With PBE+U, we obtain for Cu2CoZr2F14 (C2/m) a calculated lowest unoccupied minus highest occupied band energy on the Brillouin-zone sampling grid (can exceed the band gap, 0 if smaller than 0.1 eV) of 0.43 eV.